Computed values

OH-terminated α-cristobalite SiO₂(101) with 4.9 single Si-OH groups per nm², loss peak (mostly the O-H stretch of weakly hydrogen-bonded OH bonded to Si) in the infrared difference spectrum (after less before, reacting groups only, field normal to the surface, 20 cm-1 line width) of the step O-HfCl3* + tBuOH → O-HfCl2(OtBu)* + HCl (earlier: HfCl4 binds at O-H and loses Cl as HCl), A_cell = 1.6 nm² by r2SCAN+rVV10 (remark: not checked against measurements; the product may have lower forms) => IR int. loss (normalized per cell, height-matched single line) 2.7 km/mol